Calculated properties

formula	space group	method	cell volume per atom [Å³ per atom]
Tl2Ni3Se4	Fmmm	optB88-vdW	23